A Zn atom (neighbours O at 1.87, 1.94 and 1.95 Å; nearest metal Zn at 2.79 Å; 2.41 Å from the defect) at an O vacancy (charge +2; the missing O was bonded to 4 Zn; nearest metals Zn at 2.1 Å, Zn at 2.4 Å, Zn at 2.5 Å, Zn at 2.5 Å and Zn at 3.0 Å) in amorphous gallium-zinc oxide (1:5 Ga:Zn) was studied in HSE06 ΔSCF on r²SCAN geometries (remark: not checked against measurements; a learned potential made the glass; without the cell's charged background, about 0.2 eV higher per unit of positive charge), where its core-level Zn 2p binding-energy shift (relative to its element's mean in the defect-free film) equals 1.15 eV. Within r2SCAN, Sn diffusion along the coincidence interface of Cu(111) with β-Si<sub>3</sub>N<sub>4</sub>(0001) (surface cell ratio 9:1, misorientation 0°, ε1 = -0.3% and ε2 = -0.3% in Si<sub>3</sub>N<sub>4</sub>) (remark: this method missed its lab check; an idealized interface) is found to have an energy of the substitutional Sn above the most stable state of Sn there of 0.00 eV, an energy of the pair of substitutional Sn and a vacancy on Cu sites above the most stable state of Sn there of 0.26 eV and an energy of the Sn interstitial or interstitialcy above the most stable state of Sn there of 0.64 eV. the gas-phase ligand exchange WF6 + Ga(CH3)3 → W(CH3)F5 + Ga(CH3)2F was studied in transition-state theory with Eckart tunneling on PBE0-D3(BJ)//ωB97X-D3(BJ) (ωB97X-V for some structures) (remark: not checked against measurements), where its log10 of the rate constant in cm³ molecule⁻¹ s⁻¹ (100 °C, high-pressure limit) equals -23.1, its log10 of the rate constant in cm³ molecule⁻¹ s⁻¹ (200 °C, high-pressure limit) equals -21.4, its log10 of the rate constant in cm³ molecule⁻¹ s⁻¹ (300 °C, high-pressure limit) equals -20.2 and its log10 of the rate constant in cm³ molecule⁻¹ s⁻¹ (400 °C, high-pressure limit) equals -19.4. Within RPBE at r²SCAN's lattice, a gallium–sulfur defect pair (Ga<sub>Si</sub>–S<sub>O</sub>) in α-quartz silica (space group #154) (charge +1, C1 symmetry, atom: the defect's S, with 1 O, 1 Si and 1 Ga as neighbours) is found to have a single-atom (Einstein) wavenumber (stiffest axis, with all other atoms held) of 457 cm-1. the gas-phase protolysis Ta((CH3)3CN)(N(CH3)2)3 + CH3OH → Ta((CH3)3CN)(N(CH3)2)2(CH3O) + HN(CH3)2 was studied in PW6B95-D3(BJ)//ωB97X-D3(BJ) (remark: the same calculation in ωB97M-V missed its lab check on activation energies), where its activation enthalpy at 298 K (from separated reactants, singlet path) equals -19.3 kJ/mol. Within HISS, an As dangling bond (backed by one As, one Ga and one In) near the interface of Al2O3 on As-terminated In0.5Ga0.5As(001) (1.4 Å into the In0.5Ga0.5As from interface 2, the lower As-terminated (001) face of In0.5Ga0.5As against Al2O3, total charge 0, reaction: among the atoms of As-Cl + H2O, a step that breaks As-Cl, Al-O, Al-O and O-H and forms As-O, O-H, O-Al, Al-Cl and Al-O) (remark: one path at one site in one model; a more direct path may be much lower; an end point may not be fully relaxed; the climb out of an intermediate well exceeds this barrier; more than one step, with one saddle converged; not checked against measurements) is found to have a reverse barrier of 0.50 eV. Within r²SCAN+rVV10, Nb5 cluster on Ti(0001) (best structure from the search, no reaction with the substrate) (remark: this method missed its lab check; the slab's magnetism may be an artefact) is found to have a binding energy per atom against isolated adatoms (positive if bound) of 0.69 eV, an energy to detach one atom as an isolated adatom of 0.69 eV, an energy per atom relative to the bulk metal of 0.88 eV, a binding energy per atom against free atoms (positive if bound) of 5.88 eV and an energy to split into adsorbed clusters of 3 and 2 atoms of 1.01 eV. aqueous [TaO(H2SiO4)(OH)3(H2O)]²⁻ (distorted octahedral, singlet, ligand bound by 1 O, protonated at O ×2; ligand, in any protonation state: silicate) was studied in ωB97M-V/SMD//B3LYP-D4 with no outer waters, where its Wiberg bond order from Ta to the ligand's O equals 0.71, its Wiberg bond order from Ta to oxo equals 1.59, its lowest Wiberg bond order from Ta to hydroxide equals 0.62, its highest Wiberg bond order from Ta to hydroxide equals 0.76 and its Wiberg bond order from Ta to water equals 0.19.